Relaxed structures from a DFT study of In on Ge's site next to Si on Ge's site in Ge (Fd-3m); at the measured lattice

They can include metastable forms, forms that only their symmetry keeps from distorting, and reference structures, such as a clean host or a free molecule. Many lattices were held, and may come from another functional. Learned potentials proposed many of the starting structures, and made any amorphous part.

A supercell with the defect (439 Ge and 1 Si atoms), relaxed in r2SCAN:
440
Lattice="-14.1427 8.4867 16.9735 -8.4855 -16.9732 -14.1446 5.6571 -5.6578 22.6313" pbc="T T T"
Ge -7.778 -13.437 -10.609
Ge -12.021 -14.852 -9.194
Ge -7.778 -16.267 -7.78
Ge -10.607 -13.436 -7.781
Ge -6.364 -17.68 -6.365
Ge -9.192 -14.851 -6.365
Ge -12.021 -12.022 -6.365
Ge -6.363 -12.023 -6.364
Ge -13.436 -13.437 -4.951
Ge -7.779 -13.437 -4.95
Ge -10.608 -10.608 -4.951
Ge -4.95 -10.608 -4.95
Ge -12.021 -14.851 -3.536
Ge -6.364 -14.851 -3.536
Ge -14.849 -12.023 -3.536
Ge -9.193 -12.022 -3.536
Ge -12.021 -9.194 -3.536
Ge -6.364 -9.193 -3.536
Ge -3.536 -6.365 -3.536
Ge -7.779 -16.266 -2.122
Ge -10.607 -13.438 -2.123
Ge -4.951 -13.437 -2.122
Ge -13.436 -10.608 -2.122
Ge -7.779 -10.609 -2.123
Ge -10.607 -7.779 -2.122
Ge -4.95 -7.78 -2.123
Ge -2.122 -4.951 -2.123
Ge -6.363 -17.68 -0.706
Ge -9.191 -14.851 -0.707
Ge -12.02 -12.022 -0.706
Ge -6.363 -12.023 -0.707
Ge -14.85 -9.193 -0.707
Ge -9.192 -9.193 -0.706
Ge -3.534 -9.194 -0.707
Ge -6.363 -6.364 -0.706
Ge -3.535 -3.536 -0.706
Ge -10.607 -16.266 0.707
Ge -4.95 -16.266 0.707
Ge -13.436 -13.438 0.706
Ge -7.778 -13.437 0.707
Ge -16.265 -10.608 0.707
Ge -10.606 -10.609 0.707
Ge -4.949 -10.609 0.707
Ge -13.437 -7.779 0.707
Ge -7.779 -7.78 0.706
Ge -2.121 -7.78 0.707
Ge -10.608 -4.95 0.707
Ge -4.95 -4.952 0.707
Ge -2.122 -2.122 0.706
Ge -9.192 -17.681 2.122
Ge -12.021 -14.851 2.122
Ge -6.363 -14.852 2.122
Ge -14.849 -12.022 2.123
Ge -9.19 -12.023 2.124
Ge -3.535 -12.023 2.123
Ge -17.677 -9.194 2.122
Ge -12.021 -9.193 2.123
Ge -6.364 -9.194 2.123
Ge -14.849 -6.365 2.122
Ge -9.192 -6.364 2.123
Ge -3.535 -6.367 2.124
Ge -6.364 -3.535 2.123
Ge -0.707 -3.536 2.122
Ge -3.535 -0.707 2.123
Ge -4.95 -19.095 3.536
Ge -7.779 -16.266 3.535
Ge -10.607 -13.437 3.536
Ge -4.951 -13.437 3.536
Ge -19.092 -10.608 3.536
Ge -13.435 -10.609 3.536
Ge -7.774 -10.609 3.54
Ge -2.122 -10.608 3.537
Ge -21.922 -7.78 3.535
Ge -16.264 -7.78 3.536
Ge -10.606 -7.78 3.536
Ge -4.95 -7.784 3.54
Ge -13.435 -4.951 3.536
Ge -7.778 -4.951 3.536
Ge -2.122 -4.951 3.536
Ge -10.607 -2.122 3.536
Ge -4.95 -2.122 3.536
Ge -2.121 0.707 3.536
Ge -3.535 -20.509 4.951
Ge -6.363 -17.681 4.951
Ge -9.192 -14.851 4.951
Ge -3.535 -14.845 4.958
Ge -17.678 -12.023 4.951
Ge -12.02 -12.023 4.951
Ge -6.357 -12.022 4.958
Ge -20.507 -9.194 4.951
Ge -14.849 -9.194 4.95
Ge -9.191 -9.194 4.951
Ge -3.536 -9.201 4.959
Ge -17.678 -6.365 4.951
Ge -12.021 -6.365 4.951
Ge -6.363 -6.366 4.951
Ge -0.707 -6.365 4.951
Ge -14.85 -3.536 4.95
Ge -9.192 -3.536 4.951
Ge -3.535 -3.536 4.951
Ge -6.364 -0.707 4.95
Ge -0.706 -0.707 4.951
Ge -10.607 -16.266 6.365
Ge -4.951 -16.265 6.365
Ge -13.436 -13.438 6.365
Ge -7.778 -13.437 6.364
Ge -2.146 -13.414 6.388
Ge -16.265 -10.608 6.364
Ge -10.607 -10.609 6.365
Ge -4.927 -10.632 6.389
Ge -19.093 -7.779 6.365
Ge -13.436 -7.779 6.364
Ge -7.774 -7.784 6.365
Ge -2.122 -7.781 6.365
Ge -16.264 -4.95 6.365
Ge -10.607 -4.951 6.364
Ge -4.95 -4.951 6.365
Ge 0.706 -4.951 6.365
Ge -13.436 -2.122 6.364
Ge -7.779 -2.121 6.364
Ge -2.121 -2.122 6.365
Ge -4.951 0.708 6.364
Ge -9.19 -17.678 7.78
Ge -3.536 -17.679 7.78
Ge -12.021 -14.851 7.78
Ge -6.357 -14.843 7.78
Ge -14.849 -12.023 7.78
Ge -9.191 -12.023 7.78
Si -3.535 -12.023 7.779
Ge -17.678 -9.193 7.78
Ge -12.02 -9.194 7.78
Ge -6.356 -9.201 7.78
Ge -0.714 -9.201 7.781
Ge -20.506 -6.365 7.78
Ge -14.85 -6.364 7.78
Ge -9.189 -6.367 7.78
Ge -3.535 -6.366 7.78
Ge -17.678 -3.536 7.78
Ge -12.021 -3.536 7.78
Ge -6.363 -3.536 7.78
Ge -0.707 -3.536 7.78
Ge -14.849 -0.707 7.78
Ge -9.193 -0.706 7.78
Ge -3.535 -0.707 7.78
Ge -6.364 2.122 7.78
Ge -4.951 -19.095 9.193
Ge -7.774 -16.261 9.192
Ge -2.123 -16.265 9.194
Ge -10.607 -13.437 9.194
Ge -4.926 -13.413 9.169
Ge -19.093 -10.608 9.194
Ge -13.436 -10.608 9.194
Ge -7.778 -10.608 9.194
Ge -2.145 -10.632 9.17
Ge -16.265 -7.779 9.194
Ge -10.607 -7.779 9.194
Ge -4.95 -7.78 9.194
Ge 0.703 -7.784 9.193
Ge -19.093 -4.951 9.194
Ge -13.436 -4.95 9.194
Ge -7.779 -4.95 9.194
Ge -2.122 -4.951 9.193
Ge -16.264 -2.122 9.193
Ge -10.608 -2.121 9.193
Ge -4.95 -2.121 9.194
Ge 0.707 -2.122 9.194
Ge -13.436 0.707 9.193
Ge -7.779 0.707 9.194
Ge -2.122 0.708 9.194
Ge -3.535 -20.509 10.609
Ge -6.362 -17.68 10.608
Ge -9.191 -14.851 10.609
Ge -3.535 -14.844 10.601
Ge -17.678 -12.022 10.609
Ge -12.021 -12.022 10.609
Ge -6.356 -12.023 10.601
Ge -0.714 -12.023 10.601
Ge -14.85 -9.193 10.609
Ge -9.193 -9.194 10.609
Ge -3.535 -9.201 10.601
Ge -17.678 -6.365 10.609
Ge -12.021 -6.365 10.609
Ge -6.364 -6.365 10.609
Ge -0.707 -6.365 10.609
Ge -14.849 -3.536 10.609
Ge -9.193 -3.536 10.609
Ge -3.536 -3.536 10.609
Ge 2.122 -3.536 10.61
Ge -17.677 -0.707 10.609
Ge -12.021 -0.707 10.609
Ge -6.364 -0.707 10.609
Ge -0.707 -0.707 10.609
Ge -14.849 2.121 10.609
Ge -9.192 2.122 10.609
Ge -7.778 -19.095 12.022
Ge -10.607 -16.266 12.021
Ge -4.949 -16.261 12.018
Ge -13.437 -13.437 12.023
Ge -7.774 -13.437 12.017
Ge -2.121 -13.438 12.021
Ge -16.264 -10.609 12.022
Ge -10.608 -10.608 12.022
Ge -4.951 -10.609 12.021
Ge 0.703 -10.609 12.018
Ge -19.093 -7.779 12.023
Ge -13.436 -7.78 12.022
Ge -7.78 -7.779 12.023
Ge -2.122 -7.784 12.018
Ge -16.264 -4.951 12.023
Ge -10.607 -4.951 12.022
Ge -4.951 -4.95 12.022
Ge 0.706 -4.951 12.021
Ge -13.436 -2.122 12.023
Ge -7.779 -2.122 12.022
Ge -2.123 -2.121 12.022
Ge -16.265 0.708 12.023
Ge -10.607 0.707 12.023
Ge -4.95 0.707 12.022
Ge -13.436 3.537 12.023
Ge -7.779 3.536 12.023
Ge -9.192 -17.68 13.437
Ge -3.535 -17.678 13.435
Ge -12.021 -14.851 13.438
Ge -6.364 -14.851 13.437
Ge -0.707 -14.852 13.437
Ge -14.848 -12.023 13.438
Ge -9.19 -12.022 13.436
Ge -3.536 -12.022 13.437
Ge -17.678 -9.193 13.439
Ge -12.02 -9.194 13.438
Ge -6.364 -9.193 13.438
Ge -0.707 -9.194 13.437
Ge -14.849 -6.364 13.439
Ge -9.191 -6.365 13.438
Ge -3.535 -6.367 13.436
Ge 2.121 -6.365 13.437
Ge -17.678 -3.536 13.438
Ge -12.021 -3.535 13.439
Ge -6.363 -3.536 13.437
Ge -0.707 -3.536 13.438
Ge -14.85 -0.707 13.438
Ge -9.192 -0.707 13.439
Ge -3.534 -0.707 13.438
Ge -12.021 2.122 13.438
Ge -6.364 2.122 13.439
Ge -9.193 4.951 13.438
Ge -7.779 -16.266 14.851
Ge -2.122 -16.266 14.851
Ge -16.264 -13.437 14.851
Ge -10.606 -13.437 14.85
Ge -4.95 -13.437 14.851
Ge 0.706 -13.437 14.851
Ge -19.093 -10.609 14.85
Ge -13.435 -10.608 14.851
Ge -7.778 -10.609 14.851
Ge -2.122 -10.608 14.851
Ge -16.265 -7.78 14.85
Ge -10.607 -7.78 14.851
Ge -4.95 -7.78 14.851
Ge 0.707 -7.78 14.851
Ge -13.436 -4.951 14.85
Ge -7.778 -4.951 14.851
Ge -2.121 -4.952 14.85
Ge -16.265 -2.121 14.851
Ge -10.608 -2.122 14.85
Ge -4.95 -2.122 14.851
Ge 0.707 -2.122 14.851
Ge -13.437 0.708 14.851
Ge -7.779 0.707 14.85
Ge -10.608 3.536 14.851
Ge -13.436 6.365 14.851
Ge -14.849 -14.852 16.266
Ge -9.192 -14.852 16.267
Ge -3.536 -14.851 16.267
Ge -17.678 -12.022 16.267
Ge -12.02 -12.023 16.266
Ge -6.363 -12.023 16.267
Ge -0.707 -12.022 16.267
Ge -14.85 -9.193 16.267
Ge -9.192 -9.194 16.266
Ge -3.535 -9.194 16.267
Ge 2.121 -9.193 16.267
Ge -17.678 -6.364 16.267
Ge -12.021 -6.365 16.267
Ge -6.364 -6.365 16.266
Ge -0.706 -6.365 16.267
Ge -14.85 -3.535 16.267
Ge -9.193 -3.536 16.267
Ge -3.535 -3.537 16.266
Ge 2.122 -3.536 16.267
Ge -12.021 -0.707 16.267
Ge -6.364 -0.707 16.266
Ge -14.849 2.121 16.267
Ge -9.192 2.122 16.267
Ge -12.02 4.95 16.267
Ge -10.607 -16.267 17.68
Ge -13.436 -13.437 17.68
Ge -7.778 -13.438 17.68
Ge -2.122 -13.437 17.68
Ge -16.265 -10.607 17.681
Ge -10.608 -10.608 17.68
Ge -4.95 -10.609 17.68
Ge 0.707 -10.608 17.68
Ge -13.436 -7.779 17.681
Ge -7.779 -7.779 17.68
Ge -2.121 -7.78 17.68
Ge 3.535 -7.779 17.68
Ge -16.264 -4.95 17.68
Ge -10.608 -4.95 17.681
Ge -4.951 -4.95 17.68
Ge 0.707 -4.951 17.68
Ge -13.436 -2.122 17.68
Ge -7.779 -2.122 17.68
Ge -2.122 -2.121 17.68
Ge -10.607 0.707 17.68
Ge -4.95 0.707 17.68
Ge -13.436 3.536 17.68
Ge -7.778 3.536 17.68
Ge -12.02 -14.852 19.096
Ge -14.85 -12.022 19.096
Ge -9.192 -12.023 19.096
Ge -3.535 -12.023 19.096
Ge -17.678 -9.191 19.098
Ge -12.021 -9.193 19.096
Ge -6.363 -9.194 19.096
Ge -0.707 -9.194 19.095
Ge -14.849 -6.364 19.096
Ge -9.193 -6.364 19.096
Ge -3.535 -6.365 19.096
Ge 2.122 -6.365 19.096
Ge -12.023 -3.536 19.098
Ge -6.364 -3.535 19.096
Ge -0.706 -3.536 19.096
Ge -14.85 -0.708 19.096
Ge -9.192 -0.707 19.096
Ge -3.536 -0.706 19.096
Ge -12.021 2.122 19.095
Ge -6.364 2.122 19.096
Ge -16.265 -13.437 20.509
Ge -10.607 -13.437 20.51
Ge -13.436 -10.608 20.509
Ge -7.779 -10.608 20.51
Ge -2.121 -10.608 20.509
Ge -16.264 -7.775 20.514
Ge -10.608 -7.779 20.51
Ge -4.95 -7.779 20.51
Ge 0.707 -7.78 20.509
Ge -13.44 -4.951 20.514
Ge -7.779 -4.95 20.509
Ge -2.122 -4.95 20.51
Ge 3.535 -4.951 20.509
Ge -10.607 -2.122 20.509
Ge -4.951 -2.122 20.509
Ge 0.707 -2.121 20.51
Ge -13.437 0.708 20.509
Ge -7.779 0.707 20.509
Ge -10.608 3.537 20.509
Ge -13.436 6.365 20.509
Ge -14.85 -14.851 21.925
Ge -12.021 -12.022 21.925
Ge -6.364 -12.022 21.925
Ge -14.85 -9.193 21.925
Ge -9.193 -9.193 21.925
Ge -3.536 -9.193 21.925
Ge -12.021 -6.365 21.925
Ge -6.364 -6.365 21.924
Ge -0.707 -6.365 21.925
Ge 4.951 -6.364 21.925
Ge -14.857 -3.537 21.931
Ge -9.192 -3.536 21.924
Ge -3.535 -3.535 21.924
Ge 2.121 -3.536 21.925
Ge -12.021 -0.708 21.925
Ge -6.364 -0.707 21.924
Ge -9.192 2.121 21.925
Ge -12.021 4.951 21.925
Ge -13.436 -13.438 23.338
Ge -16.264 -10.608 23.339
Ge -10.608 -10.608 23.338
Ge -13.44 -7.775 23.339
Ge -7.779 -7.78 23.338
Ge -2.122 -7.779 23.338
Ge -10.607 -4.95 23.338
Ge -4.95 -4.951 23.338
Ge 0.706 -4.95 23.338
Ge -13.437 -2.121 23.338
Ge -7.778 -2.122 23.338
Ge -2.121 -2.121 23.338
Ge -10.608 0.707 23.339
Ge -4.95 0.707 23.338
Ge -7.779 3.536 23.339
Ge -14.849 -12.022 24.754
Ge -12.023 -9.191 24.754
Ge -6.363 -9.194 24.753
Ge -14.857 -6.358 24.754
Ge -9.192 -6.364 24.754
Ge -3.534 -6.365 24.753
Ge -12.022 -3.536 24.753
Ge -6.363 -3.535 24.754
Ge -0.706 -3.536 24.753
Ge -9.193 -0.707 24.753
Ge -3.535 -0.707 24.754
Ge -12.024 2.12 24.753
Ge -6.364 2.122 24.753
Ge -13.436 -10.609 26.166
Ge -10.608 -7.78 26.166
Ge -13.438 -4.95 26.168
Ge -7.779 -4.951 26.166
Ge -2.121 -4.951 26.167
Ge -10.609 -2.122 26.167
Ge -4.95 -2.122 26.166
Ge -7.78 0.707 26.167
Ge -10.608 3.535 26.166
Ge -14.85 -9.193 27.583
Ge -12.021 -6.364 27.583
Ge -6.364 -6.365 27.582
Ge -9.192 -3.535 27.582
Ge -3.535 -3.536 27.582
Ge -12.021 -0.708 27.582
Ge -6.364 -0.707 27.583
Ge -9.192 2.121 27.582
Ge -13.435 -7.78 28.996
Ge -10.607 -4.951 28.995
Ge -4.95 -4.951 28.996
Ge -7.778 -2.122 28.996
Ge -2.122 -2.122 28.996
Ge -10.607 0.707 28.995
Ge -4.95 0.707 28.996
Ge -12.023 -3.536 30.408
Ge -6.363 -3.536 30.411
Ge -9.192 -0.707 30.41
Ge -3.535 -0.707 30.411
Ge -10.609 -2.122 31.824
Ge -4.95 -2.122 31.825
Ge -7.78 0.708 31.824
Ge -10.608 3.536 31.825
Ge -6.363 -0.707 33.24
Ge -9.193 2.122 33.24
Ge -4.95 0.708 34.654
Ge -9.193 -0.707 36.069
